At the r2SCAN meta-GGA level, PdSe (P42/m) shows a ρλ product along the least favorable axis of 485 ×10⁻¹⁶ Ω m².

At the r2SCAN meta-GGA level, EuOHF (C2/m) shows a J$_{s}$ of 1.47 T.

At the r2SCAN meta-GGA level, Nb2Mo3 (I4/mmm) shows an interband ε$_{2}$ at 0.5 eV of 44, an interband ε$_{2}$ at 0.75 eV of 64, an interband ε$_{2}$ at 1 eV of 38, an interband ε$_{2}$ at 1.25 eV of 33, an interband ε$_{2}$ at 1.5 eV of 33 and an interband ε$_{2}$ at 2 eV of 28.

At the r2SCAN meta-GGA level, AgCoY$_{3}$ (P$\bar{1}$) shows a volume dependence of the magnetic moment, ∂ln m/∂ln V of 1.56 and a bulk modulus −V(∂P/∂V) of 53.7 GPa.

According to r2SCAN meta-GGA, GaNiEr (Pnma) has an atomic volume of 17.2 Å³/atom.

According to r2SCAN+U, SrCrO$_{5}$As (C2/c) has an average net Bader charge per Sr atom of 1.66 e, an average net Bader charge per Cr atom of 1.92 e, an average net Bader charge per As atom of 2.81 e and an average net Bader charge per O atom of -1.28 e.

At the r2SCAN meta-GGA level, GaNiLa$_{3}$ (C2/m) shows a reflectivity for light of wavelength 450 nm of 59 %, a reflectivity for light of wavelength 550 nm of 59 %, a reflectivity for light of wavelength 633 nm of 59 % and a reflectivity for light of wavelength 650 nm of 59 %.

According to r2SCAN + SOC, TiZr$_{2}$Pb$_{3}$O$_{9}$ (P3m1) has a spin-orbit-induced spin splitting in the valence band of 17 meV, a valence-band spin-splitting coefficient α of 0.36 eV Å, a conduction-band spin splitting of 10 meV and a spin-splitting strength α in the conduction band of 0.30 eV Å.